Computed values

Within r2SCAN+rVV10, a surface O atom (bonded to 2 Al, and to Al of the adsorbate; accepting an H bond from O; 0.1 Å above the adsorbate-free surface's top heavy atom) beside the adsorbed product of the step O-SiMe3* + AlMe3 → O-AlMe2* + SiMe4 (earlier: SiMe3(NMe2) binds at O-H and loses NMe2 as HNMe2) on hydroxylated α-Al2O3(0001), with 15.3 bridging OH per nm² (coverage 0.73 per nm²) (remark: the product may have lower forms) is found to have a d_min(O–Al) of 1.80 Å, a longest O–Al bond length of 1.89 Å, an O–Al bond length to the adsorbate of 1.78 Å and an accepted H-bond length (H···acceptor, O donor) of 2.25 Å.